{"compound": "amorphous SiO2 with 4.1 OH per nm²", "system": "band of the O-H stretch of weakly hydrogen-bonded OH bonded to Si (mixed with the O-H stretch of hydrogen-bonded OH bonded to Si; one mode per cell) at the reacting site before the step O-H* + O-Si(nPr)Cl2* → (O)2Si(nPr)Cl* + HCl (earlier: Si(nPr)Cl3 binds at O-H and loses Cl as HCl), 1.5 nm² cell", "method": "rev-vdW-DF2", "remark": "one small patch, and a learned potential made the glass", "mean length of the stretching bonds [Å]": 0.976}